First-principles data

Si3Ge (P-4m2) by LDA -> compression modulus 91 GPa
Te2Se (C2), substitutional bismuth impurity at the selenium site (Bi_Se), 1 in 8 by MS2 (remark: doubtful: it includes the strain energy of another functional's geometry) -> substitutional energy 0.19 eV